DFT results

r²SCAN+rVV10 run on Cd2As3I (space group C2/c) finished: effective mass of electrons at an angle of 6° to [101] = 0.21 mₑ, electron effective mass along the b axis = 0.25 mₑ, effective mass of electrons at an angle of 9° to [10−1] = 0.63 mₑ